{"formula": "TiCoCuSn", "sg": "No. 216", "xc": "HSE", "calculated smallest direct gap [eV]": 1.323}
{"formula": "Co7In", "sg": "No. 225", "xc": "HSEsol", "calculated band gap [eV]": 0.00}